We ran HSE06 on Na2NbSbO6 in No. 146 and found that its computed electronic band gap is 4.5 eV.
When CsNb2Ir17 in No. 164 is calculated with r2SCAN, the computed electronic band gap is 0.0 eV.
We ran r2SCAN+rVV10 on La3RhC4 in No. 12 and found that its net magnetization is 0.0 μ_B/atom.
We ran LDA on the (001) surface of Hf4HgCd2TlN2 in C2/m and found that its surface energy per unit area is 0.9 J/m².
We ran r2SCAN on Zr4Fe6AlSi in No. 164 and found that its cell volume per atom is 15 Å3/atom.
We ran r2SCAN on Mg5Cr7O16 in No. 20 and found that its cell volume per atom is 10 Å3/atom.
We ran r2SCAN on the NdCuO3 (111) surface in No. 12 and found that its surface energy per unit area is 0.8 J/m².
We ran r2SCAN+rVV10 on Mg2SnI6 in R3m and found that its cell volume per atom is 37 Å3/atom.
We ran r2SCAN on LaCo9Ge4 in I4/mcm and found that its bulk elastic modulus is 151 GPa.
When TlMg4Te30O65 in No. 1 is calculated with HSE06, the computed electronic band gap is 2.4 eV.
We ran r2SCAN on NaBC6 in P-6 and found that its enthalpy of formation is -0.1 eV per atom.
When Y2Si4N7 in No. 1 is calculated with r2SCAN, the modulus of elasticity in shear is 85 GPa and the Young's modulus is 213 GPa.